[r2SCAN on r2SCAN+rVV10 geometries] Ir(111) slab with a p(2×2) array of O adatoms in threefold fcc positions (¼ monolayer), C atom (in C4H11NSi; bonded to 3 H and C; one of 2 alike) of reacted SiH3(NEt2) (split into C4H11NSi (on Ir and O), OH (with O from the slab, with no bond to the surface) and H (on Ir)), at a coverage of 0.98/nm² (remark: other products may be lower; the hole is probably overscreened in this small cell): final-state partial charge on C from Bader analysis, including the charge of the core hole = -1.11 e, adsorbate's uptake of Bader electrons in response to core ionisation (overstates the charge transfer) = 0.47
[rev-vdW-DF2] Cu(P(CH3)3)Cp adsorbed on Al-terminated θ-CuAl2(001) precovered with 6.0 C2H5 per nm², 1.83 nm² cell (remark: the search may have missed a lower arrangement of the layer; a rough estimate, and no saddle; the path's top lies elsewhere): energy required to push the molecule through the adsorbed layer, relative to the gas = 1.98 eV
[DFT (r2SCAN)] amorphous InZnO_x (In/Zn = 1/3), Zn atom (bonded to 4 O at 1.93 to 2.10 Å), pristine, quenched model 7 (remark: such values missed their lab check; a learned potential made the glass): ⁶⁷Zn quadrupole coupling C_Q (eQV_zz/h) = -22.6 MHz, quadrupole asymmetry parameter η = 0.75
[DFT (r2SCAN)] ZrN in Fm-3m, interstitial P, P takes a site of N and pushes that atom out, under 1 bar each of PH3 and H2, if no compound forms (remark: not checked against measurements): log₁₀ solubility of P (P/host atomic ratio) at 100 °C = -75.5, log₁₀ solubility of P (P/host atomic ratio) at 400 °C = -41.4, log₁₀ solubility of P (P/host atomic ratio) at 800 °C = -25.5
[rev-vdW-DF2//r2SCAN+rVV10] amorphous Si3N4 slab bearing 4.3 NH2 and 4.3 NH per square nanometer of surface, etch step (*N)3SiF + HF(g) → (*N)2SiF2 + *NH (HF breaking the Si-N back bond, with a neighbouring group of the surface as the proton's relay), at the Si atom initially bonded to one F (1.61 Å) and three N (1.74, 1.74, 1.75 Å), 1.74 Å bond cleaved, 1.16 nm² surface cell (remark: r2SCAN+rVV10 missed its lab check on barriers; a higher saddle may lie on the way; its edge-sharing tetrahedra may be unusually reactive; one patch of a glass that a learned potential made; one site of one small amorphous model; the saddle covers only a later part of the step; the surface is metastable, as it has a lower form): ETS (relative to separated reactants) = 1.13 eV
[r2SCAN ΔSCF on HSE06 geometries] amorphous Al2O3 on amorphous SiO2, Si atom (bonded to 4 O at 1.59 to 1.83 Å; 2.3 Å from the defect's centre; 2.2 Å into the amorphous SiO2 from the interface) at an O vacancy (charge +2; 3.1 Å into the amorphous SiO2 from the interface) in a stack (remark: atoms' shifts narrowly missed their lab check; one small model of the interface; atoms move off their sites; the frozen core made Si's shifts 12% too large in test molecules; not converged with the cell's size): Si 2p binding energy shift relative to the average inside the defect-free amorphous SiO2 = 1.90 eV
[HSE06 on r2SCAN geometries] reconstructed bare monoclinic HfO2(001) with O then replaced by S at 8.5 per nm², recoil ejection of HfS4 from the surface, outward normal recoil on the HfS4 moiety as a whole, bridging ligands shared with neighbours included, surface coordination 2 Hf-O/7 S-Hf, Hf 1.38 Å down from the highest atom, 1.06 nm² surface cell, 0 K (remark: not checked against measurements): neutral HfS4 removal energy at frozen geometry = 20.37 eV
[hybrid DFT (HSE06)] regular near-interface Ge–Ge bond in GeO2/Ge(001) model 2, 0.3 Å into the Ge from interface 1, at a site bonded to 3 Ge + 1 O (remark: one site in one model; one charge is only metastable; this method missed its lab check; includes rebonding): configuration coordinate displacement ΔQ for the +2/0 transition = 13.2 amu^½ Å
[r2SCAN+rVV10] Al0.75Sc0.25N in the layered hexagonal phase constrained to stay flat, with P replacing 4.17% of the anions, stress-free, Al36Sc12P2N46 SQS supercell, one configuration: mean Bader net atomic charge on aluminum = 2.51 e, mean Bader net atomic charge on scandium = 1.87 e, mean Bader net atomic charge on nitrogen = -2.35 e, mean Bader net atomic charge on phosphorus = -2.15 e
[optB88-vdW on rev-vdW-DF2 geometries] Ru(10-10) (clean surface), ordered monolayer of the carboxylic acid C5H10O2 (R-COOH → RCOO* + ½ H2, R = butyl) (remark: not checked against measurements; a small difference, which magnifies errors): ΔE per added molecule (3.49 → 4.36 molecules/nm², ΔE < 0 favorable) = -2.5 eV
[hybrid DFT (HSE06)] magnesia, Pd_{Mg} defect, charge +1, spin 1/2, about D4h symmetry, nucleus: Mg with 6 O at 2.05 to 2.11 Å, 4.26 Å from the atom with the most spin, mean of 2 alike (remark: the isotropic part lacks core polarization): principal value of A(²⁵Mg) with the lowest magnitude = -3.10 MHz, intermediate-magnitude principal value of the ²⁵Mg hyperfine tensor = -3.10 MHz, magnesium-25 hyperfine interaction along the principal axis of strongest coupling = -4.70 MHz
[HSE06 on r2SCAN geometries] amorphous InGaO_x (In/Ga = 1/1), O atom (bonded to 3 In and 1 Ga at 1.97 to 2.27 Å), pristine, quenched model 7 (remark: such values missed their lab check; a learned potential made the glass): ¹⁷O QCC (C_Q) = 1.18 MHz
[r2SCAN+rVV10] coherent, periodic (111) multilayer of perovskite-phase CaTiO3 and CaZrO3, alternating 3 and 1 cation layers, stress-free, space group P21/c (remark: not checked against measurements): largest deviation of O from its ideal lattice site = 0.57 Å
[DFT (r2SCAN)] B at the Cu/α-Al2O3 coincidence phase boundary, (111) plane of Cu against the Al-terminated (0001) plane of α-Al2O3, A = 0.72 nm² per solute, coincidence lattice of 13:4 surface meshes, azimuthal rotation 13.9°, Al2O3 strained by -4.2% and -4.2% (remark: this method missed its lab check; an idealized interface, with no sites tried inside the Al2O3; the cell's two interfaces act on each other across the thin layer; a lower, rearranged form isn't counted; the fracture surfaces are metastable): change in Griffith work of interfacial separation per solute atom (Rice-Wang, negative if embrittling), solute on the copper fracture surface = 1.12 eV, ΔW_sep (solute on the Cu fracture surface) = 0.25 J/m²
[ωB97M-V on a saddle from the learned potential OrbMol-v2] gas-phase abstraction Pt(CH3)3Cp + Cl → Pt(CH2)(CH3)2Cp + HCl (remark: not checked against measurements; DFT didn't confirm this saddle): doublet transition-state energy without ZPE, relative to the free reactants = -30.8 kJ mol⁻¹
[G0W0@ωB97X-D3(BJ)//ωB97X-D3(BJ)] gaseous PbI2, name: lead diiodide: EB of occupied level 1 (numbered from the HOMO, degenerate levels grouped) = 9.2 eV
[PBEsol on HSE06 geometries] HfZrO4 in Pc, F on O's site next to W on Hf's site, polar orthorhombic phase, Hf and Zr in alternate (001) planes, charge 0, spin 3/2, on the O site with 2 Hf and 1 Zr at a mean 2.11 Å, about C1 symmetry, nucleus: W with 5 O at 2.04 to 2.16 Å and 1 F at 2.20 Å, part of the defect and with the most spin (remark: transition-metal guests' couplings missed their lab check; much of the isotropic part may be the PAW potential's error; the PAW potential made test molecules' isotropic parts too large; the orbital term is left out, and may be large; the isotropic part lacks core polarization): isotropic component of the ¹⁸³W hyperfine interaction = -71.4 MHz
[DFT (r2SCAN)] Zr3Al in Pm-3m, no. 221, Va_{Al}-N_{i} pair (remark: not checked against measurements; probably only metastable against splitting into two defects): relative formation energy of N (most stable site = 0) under extreme Zr-rich conditions, at which a native defect forms at no energy cost = 2.15 eV, relative formation energy of N (most stable site = 0) under extreme Al-rich conditions, at which a native defect forms at no energy cost = 3.44 eV, formation energy relative to the most stable N site, at the midpoint of the chemical potential range = 2.80 eV
[hybrid DFT (HSE06)] F on S's site in free-standing monolayer PdS2 (pentagonal) (remark: a hybrid suits the metal reservoir poorly; not checked against measurements): zero-charge formation energy from gaseous F2 and α-S = -0.36 eV
[RPBE] a single Zn adatom on Rh(110) (remark: the same calculation in r2SCAN+rVV10 missed its lab check on barriers): surface migration energy by the hopping mechanism, easiest direction = 0.286 eV, hopping diffusion barrier along the second easiest direction = 0.858 eV, exchange diffusion barrier with a surface atom = 0.801 eV
[DFT (r2SCAN)] amorphous InGaZnO_x (In/Ga/Zn molar ratio 1/3/6), O atom (bonded to 4 Zn; 2.82 Å from the defect) at an O vacancy with one H 3.7 Å away (charge -1; as H on metal; the missing O was bonded to 1 Ga and 3 Zn; the metals nearest to the vacant site are Ga at 1.3 Å, Ga at 1.7 Å, Zn at 2.3 Å, Zn at 3.3 Å and Zn at 3.4 Å) (remark: such values missed their lab check; a learned potential made the glass; metals trap two of the electrons, and in HSE06 such forms are almost never as stable as charge +1): ¹⁷O QCC (C_Q) = 1.67 MHz, quadrupole asymmetry parameter η = 0.63
[optB86b-vdW on r2SCAN geometries] vanadium mononitride in P-6m2, no. 187, Os_{i} defect (remark: not checked against measurements; it pushes an atom of V off its site): solution energy of Os relative to bulk Os = 12.81 eV
[HSE06 ΔSCF on r2SCAN+rVV10 geometries] AlN(0001) with NH2 (θ = 3/4) and NH3 (θ = 1/4) coadsorbed on separate top-layer Al atoms, C atom (bonded to 3 H and C; one of 3 alike) of intact adsorbed AlEt3, at a coverage of 1.00/nm² (remark: its lab check passed, but had no case like this; the slab has an unscreened polarization field; the slab's own field lowers the top's lines by roughly 0.55 eV against the substrate's): C 1s binding energy (referenced to the vacuum level of the adsorbate-free surface, calibrated to one measured line) = 288.22 eV
[HSE06-D3(BJ)//r2SCAN+rVV10] α-cristobalite SiO2(101) with 4.9 NH2 per nm², etch step (*O)3Si(NH2) + HF(g) + HF(g) → (*O)2SiF(NH2) + *OH + HF(g) (HF breaking the Si-O back bond, with a second HF as the proton's relay), 1.63 nm² cell (remark: r2SCAN+rVV10 missed its lab check on barriers; a better way to the gas may need less; a higher saddle may lie on the way; the surface is metastable, as it has a lower form): overall energy barrier (largest increase from any state to a subsequent one, including desorption) = 1.86 eV
[r2SCAN+rVV10] clean In0.5Ga0.5As(110), etch step *AsH + HBr(g) → Br (on 1 In) + *AsH-H (HBr splitting its H-Br bond; once the site has reacted with 1 HBr), 1.46 nm² surface cell (remark: not checked against measurements; a barrierless path may exist; a lower path may exist; the alloy is an ordered stand-in): forward barrier from the adsorbed state = 0.81 eV, ETS (relative to separated reactants) = 0.09 eV, reverse barrier = 0.65 eV
[r2SCAN+rVV10] MoCl5 adsorbed on bare TiN(111), ending in Ti, coverage 1.08 per nm², intact (remark: may include a change of the slab's magnetic state; the slab's magnetism is unchecked; the slab's magnetism is probably much exaggerated; at best metastable, as a reacted form is lower in r2SCAN+rVV10): min. d(Mo–Ti), adsorbate Mo to surface Ti = 2.52 Å, min. d(Cl–Ti), adsorbate Cl to surface Ti = 2.44 Å, largest change in d(Mo–Cl) from the free to the adsorbed molecule = 0.284 Å
[DD-r2SCAN] zinc(II) selenide, Se_{i} defect, energetically preferred configuration in each charge state (remark: not checked against measurements): relaxation volume in charge state 0 = 29.2 Å³, min. slope of formation energy vs. (001) biaxial tensile strain across orientational variants of the defect, charge 0 = -158 meV/%, upper bound over defect orientations of the formation energy change per unit tensile biaxial strain in the (001) plane, defect charge 0 = -48 meV/%, strain derivative of the defect formation energy for uniaxial stress along [110] (tensile strain positive), charge state 0, minimum over defect orientations = -80 meV/%, strain sensitivity of the defect formation energy under [110] uniaxial tensile stress, signed maximum over orientations (q = 0) = -24 meV/%
[HSE06 at r2SCAN's lattice] monoclinic zirconium oxide, Ta_{Zr}-Si_{Zr} pair, defect charge -1, C1 point symmetry: average Si–O bond length over 3 bonds to the defect Si = 1.772 Å
[harmonic transition-state theory on rev-vdW-DF2] Si3H8* → SiH3SiHSiH3* + H* on Si-terminated RhSi(011) (MnP type, b < a < c) with 8.8 Cl nm⁻² preadsorbed, surface cell area 1.58 nm² (remark: this method missed its lab check on clean surfaces' barriers; an adsorbed state may be short-lived; the barrier may be far too high, as the path may not begin at the reactant's lowest pose; the layer rearranges into a higher form than its reference, and a lower one may exist; the barrier may be too low, as DFT didn't follow the whole path): log10(k_rev/s⁻¹) at 300 °C, per site at unit coverages = -4.4
[harmonic transition-state theory on optB88-vdW//rev-vdW-DF2] CoI2* → CoI* + I* on Co/Si-terminated CoSi2(110) (remark: the same calculation in rev-vdW-DF2 missed its lab check on barriers; DFT didn't follow the whole path): decadic logarithm of the forward rate coefficient in s⁻¹ at 200 °C = 11.5, decadic logarithm of the forward rate coefficient in s⁻¹ at 300 °C = 11.7, decadic logarithm of the forward rate coefficient in s⁻¹ at 400 °C = 11.9, log10(k_rev/s⁻¹) at 300 °C, per site at unit coverages = 3.8
[r2SCAN+rVV10] a shorted capacitor of polar (Pca21) Hf0.5Zr0.5O2 (111) between Re(0001) electrodes, 6 cation planes thick, ordered alloy, hcp Re strained to fit the film, abrupt single-domain model, polarization counted from cubic fluorite, at the interface that the polarization points away from (remark: not checked against measurements): N_contacts/A for O(film)–Re(electrode) = 11.0 per nm², minimum O(film)–Re(electrode) interatomic distance d_min = 2.03 Å, mean interfacial bond length between film O and electrode Re = 2.25 Å, N_contacts/A for Hf(film)–Re(electrode) = 15.5 per nm², minimum Hf(film)–Re(electrode) interatomic distance d_min = 3.06 Å, mean interfacial bond length between film Hf and electrode Re = 3.46 Å
[DFT (r2SCAN)] amorphous InGaZnO_x (In/Ga/Zn molar ratio 1/1/4), Zn atom (neighbours O at 1.92, 1.95, 1.99 and 2.12 Å; nearest metal Ga at 2.87 Å; 2.28 Å from the defect) at an O vacancy with one H 2.2 Å away (charge 0; as H on metal; the missing O was bonded to 4 Zn; the metals nearest to the vacant site are Zn at 1.5 Å, Zn at 2.3 Å, Zn at 2.9 Å, Zn at 3.1 Å and Zn at 3.2 Å) (remark: a learned potential made the glass; it may ionize in a larger cell; this form is never the stable one in HSE06): l = 0 component of the spin population in the atom's PAW augmentation sphere = 0.003 electrons, p-orbital spin population in the atom's PAW sphere = 0.004 electrons, net spin of d character in the atom's projector augmented-wave sphere = 0.007 electrons